With DFT-r2SCAN, we obtain for InAg2Ni [I4/mmm, no. 139] (in the AuAg2In lattice) (remark: without LO-TO splitting) a highest optical phonon frequency at Γ of 129 cm^-1.
With r²SCAN+rVV10, we obtain for Mo2NbSe2Te4 [P3m1, no. 156] (-4.5% (0001) biaxial strain, out-of-plane dimension fixed) (remark: without LO-TO splitting) a highest optical phonon frequency at Γ of 322 cm^-1.